Q: What does LDA give for a bilayer of PtSSe (Se-Pt-S from the bottom) on H-MoTe2 in AbA CbA stacking (sites lettered from the bottom, anions in capitals, strained to a common lattice) (remark: not checked against measurements)?
A: The energy relative to AbA BaC stacking is 31.83 meV per unit cell, the interlayer spacing between the facing atomic planes is 3.153 Å, the electrostatic potential step (vacuum above minus below) is -868.1 mV, the interlayer shear mode of rigid layers is 14.2 cm-1 and the interlayer breathing mode of rigid layers is 21.2 cm-1.